{"compound": "monoclinic LiFeAl2O6", "space_group": "C2/m, monoclinic", "system": "substitutional Ru on the Fe site (Ru_{Fe}), 1 in every 5 substituted", "method": "N12", "remark": "not the ground state; doubtful: the moment doesn't fit the electron count, so bands are partly filled on this k-mesh", "M_tot per cell [Bohr magnetons]": 14.79, "largest single-site spin moment (m_max) [Bohr magnetons]": 2.243}
{"compound": "Han purple (BaCuSi2O6)", "space_group": "I4/mmm, tetragonal", "system": "neutral Si monovacancy (V_{Si}), 40 atoms/cell", "method": "r2SCAN+D4", "M_tot per cell [Bohr magnetons]": 0.000, "largest single-site spin moment (m_max) [Bohr magnetons]": 0.170}
{"compound": "CsGeBiBr6", "space_group": "P312", "system": "S substituting for Br, 1 in 18", "method": "GGA-PBEsol", "M_tot per cell [Bohr magnetons]": 1, "largest single-site spin moment (m_max) [Bohr magnetons]": 0.225}
{"compound": "orthorhombic ordered In0.8Ga0.2As0.8Sb0.2", "space_group": "Imm2, orthorhombic", "system": "neutral As monovacancy (V_{As}) (site 2 of 4), 30 atoms/cell", "method": "PBE0", "remark": "doubtful", "M_tot per cell [Bohr magnetons]": 0.500, "largest single-site spin moment (m_max) [Bohr magnetons]": 0.071}
{"compound": "monoclinic NiTeO4", "space_group": "P21/c, monoclinic", "system": "substitutional N on the O site (N_{O}) (next to 2 Ni and 1 Te), 1 in every 24 substituted", "method": "TM", "M_tot per cell [Bohr magnetons]": 1, "largest single-site spin moment (m_max) [Bohr magnetons]": 1.635}
{"compound": "Li3PS4", "space_group": "Pmn21", "system": "I substituting for S (site 2 of 3), 1 in 16", "method": "r²SCAN", "M_tot per cell [Bohr magnetons]": 1, "largest single-site spin moment (m_max) [Bohr magnetons]": 0.265}
{"compound": "tetragonal Mg2VRh5B2", "space_group": "P4/mbm, tetragonal", "system": "neutral Rh on the vanadium site (Rh_{V}), 40 atoms/cell", "method": "r²SCAN", "remark": "doubtful", "M_tot per cell [Bohr magnetons]": 1.381}
{"compound": "rhombohedral CsCrTe2", "space_group": "R3m, rhombohedral", "system": "neutral Cs monovacancy (V_{Cs}), 28 atoms/cell", "method": "GGA-PBEsol", "remark": "doubtful: the moment doesn't fit the electron count, so bands are partly filled on this k-mesh", "M_tot per cell [Bohr magnetons]": 20.44, "largest single-site spin moment (m_max) [Bohr magnetons]": 3.155}
{"compound": "trigonal Ga6TeSe2S3", "space_group": "P3m1, trigonal", "system": "substitutional Si on the Ga site (Si_{Ga}) (site 5 of 6), with 5.56% silicon", "method": "DFT-LDA", "remark": "doubtful", "M_tot per cell [Bohr magnetons]": 0.000, "largest single-site spin moment (m_max) [Bohr magnetons]": 0.000}
{"compound": "tetragonal ordered Cs0.75Rb0.25Br", "space_group": "I4/mmm, tetragonal", "system": "neutral Br interstitial (Br_{i}), 32 atoms/cell", "method": "GGA-PBEsol", "M_tot per cell [Bohr magnetons]": 1, "largest single-site spin moment (m_max) [Bohr magnetons]": 0.433}
{"compound": "trigonal ordered Hg0.125Zn0.875S0.5Te0.5", "space_group": "P3m1, trigonal", "system": "substitutional Bi on the Te site (Bi_{Te}) (site 4 of 4), 1 in every 12 substituted", "method": "DFT-LDA", "remark": "doubtful", "M_tot per cell [Bohr magnetons]": 0.001, "largest single-site spin moment (m_max) [Bohr magnetons]": 0.000}
{"compound": "rhombohedral BaCaBiBr", "space_group": "R-3m, rhombohedral", "system": "neutral Bi monovacancy (V_{Bi}), 32 atoms/cell", "method": "SCAN+rVV10", "M_tot per cell [Bohr magnetons]": 1, "largest single-site spin moment (m_max) [Bohr magnetons]": 0.025}
{"compound": "rhombohedral RbTlC2O6", "space_group": "R-3, rhombohedral", "system": "neutral H interstitial defect (H_{i}), 30 atoms/cell", "method": "GGA-PBEsol", "M_tot per cell [Bohr magnetons]": 1, "largest single-site spin moment (m_max) [Bohr magnetons]": 0.218}
{"compound": "Bi3TaO7", "space_group": "C2221", "system": "W substituting for Ta, 1 in 4", "method": "SOGGA", "M_tot per cell [Bohr magnetons]": 0.999}
{"compound": "orthorhombic NiVO4", "space_group": "Imma, orthorhombic", "system": "substitutional Sn on the vanadium site (Sn_{V}), 1 in every 6 substituted", "method": "r²SCAN", "M_tot per cell [Bohr magnetons]": 5, "largest single-site spin moment (m_max) [Bohr magnetons]": 0.890}
{"compound": "triclinic CsSnFBr2", "space_group": "P-1, triclinic", "system": "neutral Br interstitial (Br_{i}), 30 atoms/cell", "method": "DFT-LDA", "M_tot per cell [Bohr magnetons]": 1, "largest single-site spin moment (m_max) [Bohr magnetons]": 0.366}